{"formula": "the reaction CH2CC* → CHCC* + H* on Al-terminated θ-CuAl2(001)", "xc": "rev-vdW-DF2", "r(C···H) of the scissile bond in the transition structure [Å]": 1.60, "imaginary frequency of the transition state (magnitude, rigid slab) [cm-1]": 1295, "net Bader charge of the adsorbate at the transition state [e]": -2.65, "ZPE correction to the forward barrier [eV]": -0.21}
{"formula": "GaCl adsorbed on the bare (111) facet of Cu", "case": "coverage 1.14 × 10¹⁴ cm⁻², molecular state", "xc": "r²SCAN+rVV10", "length of the shortest adsorbate-to-surface Ga-Cu bond [Å]": 2.39, "maximum change in Ga–Cl bond length upon adsorption [Å]": -0.080}
{"formula": "NH3/β-Si3N4(0001) with 6.0 OH and 6.0 NH per nm²", "case": "coverage 0.67 × 10¹⁴ cm⁻², molecular state", "xc": "r²SCAN+rVV10", "remark": "the surface is metastable, as it has a lower form", "smallest H-acceptor separation among surface-donated O-H···N hydrogen bonds [Å]": 1.65, "maximum change in N–H bond length upon adsorption [Å]": 0.003}
{"formula": "gaseous GeH(NMe2)", "case": "name: (dimethylamido)hydridogermanium", "xc": "ωB97X-D3(BJ)", "Ge–H interatomic distance (central atom to ligand) [Å]": 1.596, "Ge–N distance [Å]": 1.814, "H–Ge–N angle [deg]": 94}
{"formula": "interfacial C in a coherent heterostructure of Cu(111) and two h-BN layers", "case": "Γ = 1/0.66 atoms/nm², 1:1 interface supercell, twisted by 0°, BN lattice strained 0.7% and 0.7%", "xc": "r²SCAN+rVV10", "remark": "not checked against measurements; an idealized interface, with no sites tried inside the BN; may not be fully relaxed; includes a transfer of charge that parted faces wouldn't have", "interstitial-solute segregation energy to the BN fracture surface from bulk copper (negative for favorable segregation) [eV]": 4.24}
{"formula": "gas-phase dissociative electron attachment e⁻ + Co(iPr-amd) → Co⁻ + iPr-amd", "case": "iPr-amd: N,N'-diisopropylacetamidinato", "xc": "r²SCAN-D4//ωB97X-D3(BJ)", "remark": "not checked against measurements", "thermochemical threshold at 0 K [eV]": 2.13}
{"formula": "polar orthorhombic (Pca21) HfO2 with N on 3.12% of the anion sites and compensating vacancies on 1.56% of the O sites", "case": "(111) film at -2% biaxial strain, Hf32O61N2 cell", "xc": "r²SCAN+rVV10", "remark": "not checked against measurements", "cell parameter a [Å]": 5.190, "unit-cell dimension along the b axis [Å]": 4.984, "cell parameter c [Å]": 5.033}
{"formula": "α-quartz SiO2(0001) with 9.7 F per nm²", "case": "surface O atom (bonded to 2 Si; 2.4 Å below the surface's top heavy atom; one of 7 alike)", "xc": "r²SCAN+rVV10", "O–Si bond length [Å]": 1.61}